Simulation summary

Within r2SCAN+U and PBEsol+U, TbCu3Fe4O12 [Im-3] is found to have a position of the strongest infrared absorption band of 497 cm⁻¹, an intensity of the strongest infrared line of 11640 km/mol, a ΣI_IR of 19369 km/mol and a largest ωLO among the polar modes of 610 cm⁻¹. SrAu2P4 [Fddd] was studied in HSE06 + SOC, where its Seebeck coefficient along a at zero doping and T = 300 K equals 198 μV/K, its Seebeck coefficient along a at zero doping and T = 600 K equals 144 μV/K, its Seebeck coefficient along a at zero doping and T = 900 K equals 125 μV/K, its thermoelectric power of the undoped crystal parallel to the b axis at 300 K equals 296 μV/K, its thermoelectric power of the undoped crystal parallel to the b axis at 600 K equals 132 μV/K and its thermoelectric power of the undoped crystal parallel to the b axis at 900 K equals 79 μV/K. Bi3CuO6 [Cmc21] was studied in r2SCAN (remark: has imaginary modes; may be too low, without LO-TO splitting), where its highest phonon frequency ω_max equals 536 cm⁻¹. Within HSE06 + SOC, hole carriers in rhombohedral Cd4 Mg1 Se5 [R3m] is found to have a 300 K Seebeck coefficient when doped to 1e+18 carriers per cubic centimeter of 451 μV/K, a 300 K Seebeck coefficient when doped to 1e+19 carriers per cubic centimeter of 258 μV/K, a 300 K Seebeck coefficient when doped to 1e+20 carriers per cubic centimeter of 108 μV/K and a 300 K Seebeck coefficient when doped to 1e+21 carriers per cubic centimeter of 42 μV/K.